Computed values

r²SCAN+rVV10 predicts that C13H12O5 (P2_1) has a distance to the next valence band of 0.00 eV.

r²SCAN+rVV10 shifted to the HSE06 gap predicts that C12H14Br2SiZr (C2/c) has a refractive index at 589 nm (at 8° from c) of 1.87, a refractive index at 589 nm (along b) of 1.89 and a refractive index at 589 nm (nearly perpendicular to the bc plane) of 1.91.

r2SCAN gives ordered Ba0.75Sr0.25Al2 (R3m) a bulk modulus of 46 GPa.

r²SCAN+rVV10 predicts that Ta2IrSe6 (C2/m) has an absorption of a small sphere in water (400 to 700 nm) of 6.9 μm²/μm³ and an absorption of a small sphere in water (700 to 1350 nm) of 4.1 μm²/μm³.

r2SCAN gives BaRh2In5 (Immm) a nearest neighbours (Rh–In) of 2.57 Å and a nearest neighbours (Ba–In) of 3.69 Å.

r2SCAN gives La4PtAu3 (Pmm2) an interband ε2 (0.5 eV) of 60, an interband ε2 (0.75 eV) of 37, an interband ε2 (1 eV) of 28, an interband ε2 (1.25 eV) of 22, an interband ε2 (1.5 eV) of 19 and an interband ε2 (2 eV) of 11.

r2SCAN gives DyCo3B2 (P6/mmm) a mean Bader charge (Dy) of 1.50 e, a mean Bader charge (Co) of -0.18 e and a mean Bader charge (B) of -0.48 e.

r2SCAN gives Er4(Te4O10)(SO4)4 (P-1) an electron density of states mass of 3.3 m_e, an effective density of conduction states at 300 K of 1.5e+20 per cm³, a distance to the next conduction band of 0.58 eV, a hole mass of 6.8 m_e, a hole density of states mass of 6.5 m_e and an effective density of valence states at 300 K of 4.2e+20 per cm³.

r²SCAN+rVV10 predicts that Ga2CrTe4 (P-3m1) has a states at the Fermi level per eV per atom of its element (Ga 4s) of 0.17, a states at the Fermi level per eV per atom of its element (Ga 4p) of 0.069, a states at the Fermi level per eV per atom of its element (Cr 3d) of 0.83, a states at the Fermi level per eV per atom of its element (Te 5s) of 0.038 and a states at the Fermi level per eV per atom of its element (Te 5p) of 0.22.

r2SCAN gives SrAu4Zn (C2/m) a permittivity at 633 nm (ε1) of -14 and a permittivity at 633 nm (ε2) of 14.

r²SCAN+U predicts that SrCaNiWO6 (Pc) has a quadrupole coupling size (Ca) of 1.84 MHz, a highest NQR line (Ca) of 0.389 MHz, a field gradient Vzz (Ni) of 0.50 ×10²¹ V/m², a field gradient's asymmetry (Ni) of 1, a quadrupole coupling size (Ni) of 1.96 MHz and a highest NQR line (Ni) of 1.13 MHz.

r²SCAN+rVV10 predicts that SrAu2GeSe4 (I222) has a quadrupole coupling size (Ge) of 2.47 MHz, a highest NQR line (Ge) of 0.405 MHz, a field gradient Vzz (Se) of -28.2 ×10²¹ V/m² and a field gradient's asymmetry (Se) of 0.92.

r²SCAN+rVV10 shifted to the HSE06 gap gives Rb2HfS4 (Pbca) an onset of direct absorption at 1 per μm of 3.12 eV, a calculated onset above band gap of 0.05 eV, an onset of direct absorption at 10 per μm of 3.27 eV, a direct absorption at 589 nm of 0.00 per μm and an efficiency of an ideal solar cell 0.5 μm thick by direct absorption of 3.2 %.

r2SCAN predicts that Sc2Ru3Si4 (C2/c) has a states at the Fermi level of 0.43 per eV per atom.

r²SCAN+rVV10 gives CsPuP2S7 (P2_1/c) an elastic constant (C44) of 13.4 GPa, an elastic constant (C55) of 13.1 GPa, an elastic constant (C66) of 10.1 GPa, an elastic constant (C15) of -0.7 GPa, an elastic constant (C25) of 1.7 GPa and an elastic constant (C35) of -4.8 GPa.

r2SCAN gives SrPdGaAl (R3m) an interband ε2 (0.5 eV) of 44, an interband ε2 (0.75 eV) of 31, an interband ε2 (1 eV) of 21, an interband ε2 (1.25 eV) of 14, an interband ε2 (1.5 eV) of 8.3 and an interband ε2 (2 eV) of 5.2.

r2SCAN predicts that YCuC (C2/m) has a permittivity at 633 nm (ε1) of -0.74 and a permittivity at 633 nm (ε2) of 13.

r2SCAN predicts that Sc2Pd6B (P4/mmm) has a field gradient Vzz (Sc) of 0.54 ×10²¹ V/m², a field gradient's asymmetry (Sc) of 0.00, a quadrupole coupling size (Sc) of 2.85 MHz, a highest NQR line (Sc) of 0.610 MHz and a field gradient Vzz (B) of -0.01 ×10²¹ V/m².

r2SCAN gives ScHfP2 (I4_1/amd) an elastic constant (C11) of 305 GPa, an elastic constant (C12) of 40.8 GPa, an elastic constant (C13) of 40.7 GPa, an elastic constant (C33) of 290 GPa, an elastic constant (C44) of 61.7 GPa and an elastic constant (C66) of 64.3 GPa.

r2SCAN gives Ni5Zn2GeB2 (P4/mbm) a permittivity at 633 nm (ε1) of -4.2 and a permittivity at 633 nm (ε2) of 15.

r²SCAN+rVV10 shifted to the HSE06 gap predicts that C13H13F3O2 (P-1) has a refractive index at 589 nm (at 31° from c) of 1.55, a refractive index at 589 nm (at 30° from a) of 1.71 and a refractive index at 589 nm (nearly perpendicular to the ac plane) of 1.77.

r2SCAN predicts that SrTiRuO6 (P2) has a calculated band gap of 0.00 eV.

r2SCAN predicts that Ag12Au3Sn (P4/mmm) has an energy of formation of -0.03 eV/atom.

r2SCAN predicts that NbCuAl (Amm2) has a width of hyperbolic range of 0.00 eV and a mean interband ε2 from 800 to 2500 nm of 52.

r2SCAN gives MnAlCr4S8 (F-43m) a bulk modulus of 88 GPa.

r2SCAN predicts that Li6AmO6 (R-3m) has a mean Bader charge (Li) of 0.89 e, a mean Bader charge (Am) of 2.51 e and a mean Bader charge (O) of -1.31 e.

r2SCAN gives LaPd3S4 (Pm-3n) an elastic constant (C11) of 152 GPa, an elastic constant (C12) of 85.5 GPa and an elastic constant (C44) of 37.4 GPa.

r2SCAN gives Ca2PdGa10 (I4/mmm) a permittivity at 633 nm (ε1) of 3.4 and a permittivity at 633 nm (ε2) of 30.

r2SCAN predicts that La5RuGa2 (Pbam) has a colour CIELAB (L*) of 80, a colour CIELAB (a*) of 0.00, a colour CIELAB (b*) of 2 and a colour CIELAB (C*) of 2.

r2SCAN gives Gd2IrAl4Ge2 (I4/mmm) a quadrupole coupling size (Al) of 15.8 MHz and a highest NQR line (Al) of 4.24 MHz.

r2SCAN gives Ir2SnP (P2_1/c) an elastic constant (C11) of 267 GPa, an elastic constant (C12) of 78.7 GPa, an elastic constant (C13) of 88.1 GPa, an elastic constant (C22) of 136 GPa, an elastic constant (C23) of 46.8 GPa and an elastic constant (C33) of 299 GPa.

r2SCAN predicts that CsSc(SeO3)2 (Pnma) has a nearest neighbours (Se–O) of 1.70 Å, a nearest neighbours (Sc–O) of 2.06 Å and a nearest neighbours (Cs–O) of 3.12 Å.